Simulation summary

We ran DFT-r2SCAN on an O atom (bonded to 3 In and 1 Ga; 3.54 Å from the defect) at interstitial H (charge +1; as a hydroxyl; nearest metals Zn at 2.3 Å, Zn at 2.4 Å, Zn at 2.5 Å, In at 2.5 Å and In at 2.7 Å) in amorphous form of InGaZnO4 (remark: such values missed their lab check; a learned potential made the glass) and found that its electric quadrupole coupling constant C_Q of the O-17 nucleus is 2.16 MHz and its electric field gradient asymmetry parameter is 0.51.